Calculated properties

DFT (PBE) predicts that AlFeY2O6 in Fm-3m has a cell length a of 7.446 Å, a mass per unit volume of 5.737 g/cm3 and a nearest-neighbor distance averaged over all atoms of 2.009 Å. DFT (PBE) predicts that TiSi2O6 in C222 has a cell length a of 5.179 Å, a lattice parameter b of 9.493 Å, a unit-cell parameter c of 5.855 Å, a mass per unit volume of 2.308 g/cm3 and a nearest-neighbor distance averaged over all atoms of 1.650 Å.